{"compound": "TaNb2AsBi2", "space_group": "Imm2, No. 44", "method": "r2SCAN meta-GGA", "formation enthalpy [eV per atom]": 0.05}